First-principles data

At the optB88-vdW level, the point defect Ge_{Bi} (11-fold site) in a sheet of Bi1 Cu1 (substituted fraction x = 1/16) (remark: doubtful: it includes the strain energy of another functional's geometry) shows a substitution energy of 0.33 eV. According to r²SCAN, the point defect Se_{P} (next to 2 Ga and 2 In) in As3 Ga2 In3 P2 (No. 8) (substituted fraction x = 1/6) has a substitution energy of 0.35 eV. According to LDA, the point defect Ge_{Ga} (site 2 of 2) in Al3 B1 Ga2 N6 (No. 146) (substituted fraction x = 1/8) (remark: doubtful: it includes the strain energy of another functional's geometry) has a substitution energy of 2.96 eV. According to r2SCAN+SOC, the point defect Ga_{Si} (site 6 of 7) in C3 Ge4 Si7 (No. 1) (substituted fraction x = 1/14) (remark: doubtful: it includes the strain energy of another functional's geometry) has a substitution energy of -0.27 eV. At the AM05 level, As substituting for V in L10 VIr (P4/mmm) (1 in 16) (remark: doubtful: it includes the strain energy of another functional's geometry) shows a substitution energy of 0.82 eV. According to HSE, the point defect La_{Y} (20-fold site) in Al2 Cu1 Y1 (No. 12) (substituted fraction x = 1/9) (remark: doubtful: it includes the strain energy of another functional's geometry) has a substitution energy of -0.11 eV. At the GGA-PBEsol level, the point defect S_{C} in Ti2AlC MAX phase (substituted fraction x = 1/8) shows a substitution energy of -0.18 eV. At the r2SCAN+SOC level, the point defect F_{C} in C2 Ta1 Ti3 (No. 194) (substituted fraction x = 1/16) (remark: doubtful: it includes the strain energy of another functional's geometry) shows a substitution energy of -2.30 eV. At the BLYP level, the point defect Cd_{Ga} in a sheet of F1 Ga1 S1 (substituted fraction x = 1/12) (remark: doubtful: it includes the strain energy of another functional's geometry) shows a substitution energy of 2.54 eV. At the r²SCAN level, the point defect Nb_{Hg} in stannite Cu2HgGeS4 (substituted fraction x = 1/5) shows a substitution energy of -0.08 eV. According to N12, the point defect Sb_{Te} (site 3 of 6) in Cd4 Hg3 Se1 Te6 (No. 1) (substituted fraction x = 1/12) (remark: doubtful: it includes the strain energy of another functional's geometry) has a substitution energy of 1.39 eV. At the GGA-PBEsol level, the point defect Cl_{O} in Al2 C1 N1 O1 Sc1 (No. 166) (substituted fraction x = 1/8) shows a substitution energy of 4.87 eV. According to r2SCAN+rVV10, the point defect Sn_{Bi} in Al1 Bi1 F6 (No. 148) (substituted fraction x = 1/4) has a substitution energy of 0.91 eV. At the r²SCAN level, Pb substituting for Ge in Ag2CdGeS4 (Pmn21) (1 in 4) shows a substitution energy of 1.05 eV. At the r²SCAN level, the point defect I_{Te} in Ge4 S2 Se1 Te1 (No. 9) (substituted fraction x = 1/4) (remark: doubtful: it includes the strain energy of another functional's geometry) shows a substitution energy of 0.77 eV. According to PET-MAD-S 1.6 (machine-learned potential), the point defect Si_{C} in MAX-phase Nb2GaC (substituted fraction x = 1/8) has a substitution energy of 3.02 eV.